| crystal | symmetry | theory | remark | E − E(R-3c) [meV atom⁻¹] |
|---|---|---|---|---|
| monoclinic lithium niobate | C2/m | DFT-PBEsol | doubtful: it includes the strain energy of another functional's geometry | 30.85 |